First-principles data

r2SCAN+rVV10 gives vacancy-ordered double perovskite cesium hexabromopalladate (space group Fm-3m) a Pd–Br nearest-neighbor distance of 2.49 angstrom and a Cs–Br nearest-neighbor distance of 3.74 angstrom.
r2SCAN+rVV10 gives Fr2YbBr4 (space group I4/mmm) an energy above hull (E_hull) of 9 meV per atom, a density of 5.40 g cm⁻³ and an E_form (SOC) of -2.087 eV/atom.
r2SCAN+rVV10 gives TaI5Cl6 (space group P-1) a volume of 34.2 Å³ per atom.
r²SCAN predicts that SrCa3Ag (space group P21/m) has a number of 4d electrons per silver atom in filled states of 9.9 and an occupied Ag 4d band centre relative to E_F of -5.17 eV.
HSE06 gives Pu2SeF4 (space group R-3m) a calculated direct band gap of 2.30 eV.
r²SCAN gives Ba2Sr4Ca5 (space group C2/m) a B_0 of 12 GPa.
r²SCAN gives Na2PuHfS4 (space group P2/m) a DOS at the Fermi level (SOC included) of 0.68 per eV per atom.
r²SCAN predicts that HfSnO4 (space group Cmmm) has a hole mass along the b-axis of 1.7 m0, a m_h* (∥ a) of 1.7 m0 and a hole effective mass along the c axis of 2.1 m0.